## monoclinic C10H12Cl6FeO8Ru2 in #14
r2SCAN+U+rVV10 results
convex hull distance ΔE_hull: 113 meV atom⁻¹
density: 2.28 g/cm3